r²SCAN run on Mo₄NiB₃ [I4/mcm, #140] finished: bulk modulus B = 310 GPa
the RPA on the volume (on PBEsol's orbitals) run on Fr2CdSnPo4 [I-42m] finished: RPA atomic volume = 42.15 Å³ per atom